At the DFT-HSE06 level, a (001) slab of juangodoyite Na2Cu(CO3)2 (top layer NaO, then CO, from the bulk band edges) shows a CBM depth below vacuum of 3.32 eV.